Q: What does r2SCAN give for Zr2GaGe3 (space group No. 38) (remark: metallic, and in good metals electrons carry most of the heat)?
A: The electron thermal conductivity ke at 300 K (WF law) is 35 W/m·K, the ratio of bulk to shear moduli (K/G) is 1.42, the longitudinal sound velocity is 5.61 km s⁻¹, the shear sound velocity is 3.38 km s⁻¹, the mean sound velocity vm is 3.74 km s⁻¹, the θ_Debye is 424 K and the minimum lattice thermal conductivity is 1.0 W/m·K.

Q: What does r2SCAN+U+rVV10 give for KTl2WCl8 (space group No. 10)?
A: The E(VB) − E(VB−1) in the spin channel of the valence-band maximum is 0.11 eV.

Q: What does r2SCAN give for Y6FeSi2S14 (space group No. 143)?
A: The elastic tensor component C11 is 112 GPa, the elastic tensor component C12 is 56.9 GPa, the elastic tensor component C13 is 58.7 GPa, the elastic tensor component C33 is 80.3 GPa, the elastic tensor component C44 is 44.0 GPa and the elastic tensor component C14 is -1.1 GPa.

Q: What does r2SCAN+rVV10 give for Cs2PdWSe4 (space group No. 70)?
A: The calculated smallest direct gap is 1.14 eV and the calculated band gap including spin-orbit coupling is 0.88 eV.

Task: estimate the r2SCAN result for Ti4C2As (space group No. 63).
Answer: elastic tensor component C11 366 GPa, elastic tensor component C12 113 GPa, elastic tensor component C13 106 GPa, elastic tensor component C22 287 GPa, elastic tensor component C23 149 GPa and elastic tensor component C33 318 GPa

Task: estimate the r2SCAN+rVV10 shifted to the HSE06 gap result for SbP3Se9 (space group No. 9).
Answer: calculated energy difference ΔE (absorption onset minus band gap) 0.09 eV, optical absorption edge at 10 μm⁻¹ (direct transitions only) 2.22 eV, α_direct at λ = 589 nm 7.6 per μm and ideal solar cell efficiency η (thickness L = 0.5 μm, direct absorption) 23.2 %

Task: estimate the HSE06 result for C13H16O4 (space group No. 4).
Answer: calculated energy gap 5.53 eV

Task: estimate the r2SCAN+rVV10 result for CaGeSe2 (space group No. 11).
Answer: E_f -1.22 eV per atom

Q: What does r2SCAN+rVV10 give for BaHfZnAs3 (space group No. 11)?
A: The density of states at the Fermi energy including spin-orbit interaction is 0.38 per eV per atom.

Task: estimate the r2SCAN result for Zr2AuAl2 (space group No. 12).
Answer: intraband plasma frequency 3.03 eV, root-mean-square Fermi velocity 4.10 ×10⁵ m/s, product of electrical resistivity ρ and carrier mean free path λ 22.7 ×10⁻¹⁶ Ω m², lowest plasma frequency ωp 2.75 eV, largest principal value of ωp 3.50 eV and ρλ along the most favorable axis 17.3 ×10⁻¹⁶ Ω m²

Q: What does r2SCAN give for La3Pt3Si7 (space group No. 38)?
A: The mean interband ε″ (800–2500 nm) is 35.

Q: What does r2SCAN give for Pd5SnAs (space group No. 123)?
A: The arsenic 4s occupation number per atom is 1.6, the EF-referenced center of mass of the occupied As 4s partial DOS is -12.62 eV, the arsenic 4p occupation number per atom is 3.5 and the EF-referenced center of mass of the occupied As 4p partial DOS is -5.12 eV.

Q: What does r2SCAN give for La12GeSi6 (space group No. 204)?
A: The reflectance at 450 nm is 49 %, the reflectance at 550 nm is 56 %, the reflectance at 633 nm is 57 % and the reflectance at 650 nm is 57 %.

Q: What does r2SCAN give for VMoAu (space group No. 12)?
A: The bulk modulus B0 is 173 GPa.

Q: What does r2SCAN+rVV10 give for SrSnS2 (space group No. 31)?
A: The ratio of bulk to shear moduli (K/G) is 1.79, the longitudinal sound velocity is 4.43 km s⁻¹, the shear sound velocity is 2.50 km s⁻¹, the mean sound velocity vm is 2.79 km s⁻¹, the θ_Debye is 279 K and the minimum lattice thermal conductivity is 0.60 W/m·K.

Task: estimate the r2SCAN shifted to the HSE06 gap result for Gd3AlVS7 (space group No. 173).
Answer: no(589 nm) 2.65 and real part of the refractive index for E ∥ c at 589 nm 2.69

Task: estimate the r2SCAN result for HfIr4Zn2Sn (space group No. 123).
Answer: rigidity modulus 74.8 GPa, tensile modulus 202 GPa, Poisson's ratio 0.35, ρ_calc 16.2 g/cm3, bulk modulus B 225 GPa and universal anisotropic index 2.1

Q: What does r2SCAN give for Sr2PtCu3Sb4 (space group No. 115)?
A: The E_f is -0.56 eV per atom.

Q: What does r2SCAN+rVV10 give for CmBr2 (space group P63/mmc)?
A: The ΔE_hull is 0.0 meV atom⁻¹, the cohesive energy per atom is 4.20 eV per atom, the ρ_calc is 7.42 g/cm3, the total moment μ_tot is 0.00 μB per formula unit and the energy of formation including the spin-orbit interaction is -1.810 eV per atom.

Q: What does r2SCAN+U give for MgMn2(BO3)2 (space group R-3)?
A: The average Bader volume of Mg is 4.7 Å3, the average Bader volume of Mn is 10.0 Å3, the average Bader volume of B is 1.5 Å3 and the average Bader volume of O is 13.3 Å3.

Task: estimate the r2SCAN+U result for Cu2GaCrO4 (space group P-3m1).
Answer: conduction-band effective mass parallel to the ab plane 0.64 m_0 and electron effective mass me* along the c direction 0.62 m_0

Q: What does r2SCAN give for La3Ag2Ga4 (space group C2/m)?
A: The average Bader volume of La is 23.3 Å3, the average Bader volume of Ag is 25.4 Å3 and the average Bader volume of Ga is 23.3 Å3.

Q: What does r2SCAN give for La3Mg3Co2 (space group No. 12)?
A: The orbital-resolved DOS at EF for La 5d (eV⁻¹ per La atom) is 0.91, the orbital-resolved DOS at EF for La 4f (eV⁻¹ per La atom) is 0.078 and the orbital-resolved DOS at EF for Co 3d (eV⁻¹ per Co atom) is 0.59.

Task: estimate the r2SCAN+U result for Mn3SnO6 (space group Pc).
Answer: net spin moment 0.00 μ_B/atom